First-principles data

a Pca2_1 HfO2 (011) slab in vacuum (8 cation layers) (polar axis c, with 1 × (O²⁻ added on the positive face and O²⁻ taken off on the negative face) per 37 Å² cell) was studied in HSE06 on r²SCAN+rVV10 geometries (remark: not checked against measurements), where its ΔE_bulk of the parent phase relative to the m-phase (P21/c) equals 72.4 meV per cation.
Within PBEsol on r²SCAN+rVV10 geometries, a Pca2_1 ZrO2 (011) slab in vacuum (8 cation layers) (c as the polar axis, uptake of 4 H2O per surface in a 38 Å² cell) (remark: not checked against measurements) is found to have a ΔE_bulk of the parent phase relative to the m-phase (P21/c) of 52.3 meV per cation.